First-principles data

an O vacancy near the interface of SiO2 on the polar faces of 4H-SiC, 3.1 Å into the amorphous SiO2 from interface 1, the Si face, (0001), of 4H-SiC against SiO2, at a site bonded to 2 Si by TASK (remark: one site in one model; shallow levels aren't counted) → stable charge with the Fermi level at the VBM of 4H-SiC 2 e, stable charge with the Fermi level at the CBM of 4H-SiC 0.00 e